{"compound": "monoclinic ordered PbS0.25Se0.75(010)", "space_group": "C2/m", "system": "8.6 Å thick layer", "method": "PBEsol", "electron affinity (EA) [eV]": 3.6}
{"compound": "WTe2", "space_group": "P-6m2", "system": "sheet, 2 layers", "method": "vdW-DF-cx", "electron affinity (EA) [eV]": 3.6}